Simulation summary

Within PBE+D3, orthorhombic AuTe2I in Pmma (under biaxial strain of -3% in the (001) plane) (remark: doubtful) is found to have a density of states N(E) averaged over approximately EF ± 0.2 eV of 0.125 states/eV per atom. tetragonal BaRu2P2 in I4/mmm (same cell size and shape as BaRu2As2) was studied in PBE, where its density of states N(E) averaged over approximately EF ± 0.2 eV equals 0.338 states/eV per atom, its isotropically averaged Drude plasma energy equals 2.950 eV, its unscreened plasma energy in the basal plane equals 3.144 eV, its c-axis unscreened plasma energy equals 2.516 eV, its bulk resistivity × MFP, directional mean equals 27.45 10⁻¹⁶ Ω m² and its basal-plane ρλ equals 25.83 10⁻¹⁶ Ω m². Within PET-OMat-S (machine-learned potential), tetragonal DyCeFe2Si2 in P4mm is found to have an atomic volume of 18 Å³/atom. Within r²SCAN, hexagonal HfRu5N6 in P-6m2 is found to have a calculated energy band gap of 0.0 eV. Within PBE, ZrNiGe half-Heusler is found to have a ΔEf of -0.8 eV/atom. Within r²SCAN, ZrSi5N8 in Pm (remark: doubtful: it includes the strain energy of another functional's geometry) is found to have a ΔEf of -1.2 eV/atom. Within r²SCAN, cubic ordered Ta0.5Nb0.5W in F-43m is found to have a ΔEf of -0.1 eV/atom. Within mBJ, ScAgSe2 in R3m (on the lattice of ScAgS2) is found to have a hole effective mass (harmonic mean over directions) of 0.367 mₑ.